Simulation summary

LaOs2Hg2C [P4/mmm] by OFR2 → E_f 0.1 eV per atom
Sn2HfPbO6 [P4mm] by r2SCAN → m_e* 0.35 m₀
Ag5Au2 [I4/mmm], biaxial ε_∥ = -2%, (100) plane by HSE06 → ⟨σ_∥⟩ (tension positive) -4.099 GPa
Ca2IrBiO6 [R-3] by HSE06 (remark: doubtful: the run may have ended in a false, metastable or unconverged electronic or spin state) → computed smallest valence-to-conduction band gap at the same k-point 0.866 eV, arithmetic mean of the Voigt and Reuss shear moduli 56.52 GPa, VRH-averaged elastic modulus E 148.5 GPa